Simulation summary

DD-RSH-CAM run on Al₈SbAs₇ (space group #216), Br atom occupying an As lattice site, an ordered alloy, on the 24g site with 4 Al neighbours at a mean 2.47 Å finished: nearest-neighbour Br–Al distance, charge state +2 = 2.70 angstrom, displacement of Br from the lattice site in charge state +2 = 0.04 angstrom, nearest-neighbour Br–Al distance, charge state 0 = 2.50 angstrom, displacement of Br from the lattice site in charge state 0 = 0.88 angstrom
DFT-HSE06 run on zinc-blende AlP (space group F-43m), Br_P finished: nearest-neighbour Br–Al distance, charge state 0 = 2.62 angstrom, displacement of Br from the lattice site in charge state 0 = 0.03 angstrom